Computed values

1. Cl$_4$CsLiPu [P2$_1$/m, monoclinic]: r2SCAN+rVV10 magnetization 0.38 T
2. CsIrO$_8$V$_2$ [P-3, trigonal]: r²SCAN magnetization 0.11 T, spin polarization of the density of states at the Fermi level -100 %
3. MnNi$_2$PdPt [P2$_1$/m, monoclinic]: r²SCAN magnetization 1.08 T, spin polarization of the density of states at the Fermi level -60 %
4. francisite-type BiBrCu$_3$O$_8$Se$_2$: r2SCAN+rVV10 magnetization 0.16 T